{"formula": "CdI2-type HfS₂", "case": "tin-on-sulfur substitution (Sn_S)", "xc": "r2SCAN+rVV10", "remark": "this charge state isn't settled", "distance from the Sn atom to its nearest neighbour, Hf (charge -2) [Å]": 2.81, "displacement of the Sn atom from the lattice site (charge -2) [Å]": 0.54}